Calculated properties

Task: estimate the r²SCAN result for substitutional Te on the Se site (4-fold site) in InRh4Se8 (space group I-4m2) (1 of 16 replaced).
Answer: substitution energy 0.36 eV

Task: estimate the HSE result for substitutional Se on the P site (site 2 of 2) in Hg2Ge2P3As (space group C2) (1 of 12 replaced) (remark: doubtful).
Answer: substitution energy 0.38 eV

Q: What does SevenNet-l3i5 (machine-learned potential) give for substitutional In on the Ge site (site 4 of 6) in SnGe11 (space group C2) (1 of 22 replaced)?
A: The substitution energy is 0.13 eV.

Task: estimate the TM result for Sb substituting for Bi in Pd3Bi2MnO8 (space group P-1) (1 in 4) (remark: doubtful: it includes the strain energy of another functional's geometry).
Answer: substitution energy 0.21 eV

Task: estimate the r²SCAN+D3(BJ)-ATM result for substitutional Pd (site 2 of 2) in 4H-Ge (1 of 32 replaced) (remark: doubtful: it includes the strain energy of another functional's geometry).
Answer: substitution energy 0.68 eV

Task: estimate the r²SCAN+D3(BJ) result for substitutional Cl on the S site in TlCd2AgS4 (space group I-42m) (1 of 16 replaced).
Answer: substitution energy -0.16 eV

Q: What does PET-OMAD-S (machine-learned potential) give for substitutional P on the As site (next to 4 Ga) in GaInAsSb (space group P-4m2) (1 of 8 replaced)?
A: The substitution energy is 0.05 eV.

Q: What does HSE give for substitutional Hg on the In site (site 1 of 2) in Al5In2As7 (space group R3m) (1 of 6 replaced) (remark: doubtful: it includes the strain energy of another functional's geometry)?
A: The substitution energy is 1.49 eV.